tetragonal CdHgMgSe3 [P-4m2, tetragonal] by DFT-LDA -> volume 27 Å³ per atom
cubic Co4N [Pm-3m, cubic] by rVV10 -> volume 11 Å³ per atom
monoclinic AlN2Sc [C2/m, monoclinic], (100)-plane biaxial strain: +3% by r2SCAN-L -> volume 10 Å³ per atom
tetragonal AgCuSiTe4Zn [I-4, tetragonal] by HSE03+SOC -> volume 29 Å³ per atom